Calculated properties

crystal	case	method	remark	q(EF = E_VBM), a-Si₃N₄ [e]	q(EF = E_CBM), a-Si₃N₄ [e]
Si dangling bond (backed by two N and one O) with Sb in place of the Si near the interface of SiO2 on Si3N4	z = 0.7 Å into amorphous Si₃N₄, with z = 0 at interface 2	TASK	one site in one model; shallow levels aren't counted	0.00	-2